Q: What does r²SCAN give for CdC2O4 (cadmium oxalate) [P21/c]?
A: The magnetic moment is 0.00 μB/atom.

Task: estimate the r²SCAN result for Al2CoTh [Cmcm].
Answer: magnetic moment 0.00 μB/atom

Task: estimate the r²SCAN result for Fe(OH)3 (ferric hydroxide) [P63].
Answer: magnetic moment 0.00 μB/atom

Q: What does r²SCAN give for BBe3Re2 [P63/mmc]?
A: The magnetic moment is 0.00 μB/atom.

Task: estimate the r²SCAN+U result for MnCrO3 [R3].
Answer: magnetic moment 0.40 μB/atom

Q: What does PBE give for Lu3Rh4Zr [Im-3m]?
A: The magnetic moment is 0.00 μB/atom.

Task: estimate the r²SCAN result for SiTc2Zr [Cmcm].
Answer: magnetic moment 0.00 μB/atom

Task: estimate the r²SCAN+rVV10 result for CsH3Mn [P63/mmc].
Answer: magnetic moment 0.00 μB/atom

Task: estimate the vdW-DF3-opt2 result for LiCuPO4 [I-4] (remark: the magnetic order is undecided).
Answer: magnetic moment 0.14 μB/atom

Q: What does r²SCAN+U+rVV10 give for FeCl4 [I-42m]?
A: The magnetic moment is 0.80 μB/atom.

Task: estimate the PBE result for N2TaZr [P63/mmc].
Answer: magnetic moment 0.00 μB/atom

Task: estimate the r²SCAN result for Ga2H4NaRb [P21/m].
Answer: magnetic moment 0.00 μB/atom

Q: What does r²SCAN+rVV10 give for Li2SnSrTe4 [I-42m]?
A: The magnetic moment is 0.00 μB/atom.

Task: estimate the PBE result for TlAsF6 (thallium hexafluoroarsenate) [R-3m].
Answer: magnetic moment 0.00 μB/atom

Task: estimate the r²SCAN result for AuEuGe [Imm2].
Answer: magnetic moment 2.36 μB/atom

Q: What does r²SCAN+rVV10 give for EuNaS2 [R-3m] (remark: the magnetic order is undecided)?
A: The magnetic moment is 1.50 μB/atom.